Computed values

1. Sr3Mg7Ga4 [C2/m]: DFT-r2SCAN density of states at the Fermi energy 0.45 per eV per atom
2. PrRhSi$_{2}$ [#63]: DFT-r2SCAN density of states at the Fermi energy 0.43 per eV per atom
3. CrNb$_{2}$Se$_{6}$ [#2]: r2SCAN+rVV10 density of states at the Fermi energy 0.17 per eV per atom
4. CeCuGe [#194]: DFT-r2SCAN density of states at the Fermi energy 0.29 per eV per atom